r²SCAN gives Sr at infinite dilution in TiSb2 (titanium diantimonide) [I4/mcm] (remark: it replaces Ti; with a chemical potential of -1.25 eV for the replaced atom) a heat of solution ΔH_sol from the pure element of 0.16 eV.
r²SCAN gives Sb at infinite dilution in CaGaN [P4/nmm] (remark: it replaces Ga; with a chemical potential of -0.5 eV for the replaced atom) a heat of solution ΔH_sol from the pure element of 0.03 eV.